formula, system, functional, remark, d_min(N–H) [Å], longest N–H bond length [Å], nitrogen–gallium bond length [Å], H···N hydrogen-bond length (as donor) [Å], H···Cl hydrogen-bond length (as donor) [Å]
"GaN(10-10), with one NH2 on each top Ga and one H on each top N", "surface N atom (bonded to 3 H and Ga; donating an H bond to Cl, donating an H bond to N; 0.1 Å above the adsorbate-free surface's top heavy atom) beside reacted HCl (split into Cl (with no bond to the surface) and H (on N)), coverage 1.01 per nm²", r2SCAN+rVV10, other products may be lower, 1.02, 1.05, 1.98, 1.89, 2.08